{"compound": "Sr₄CaMg", "space_group": "P4/mmm", "method": "r2SCAN", "volume [Å³ per atom]": 47.9}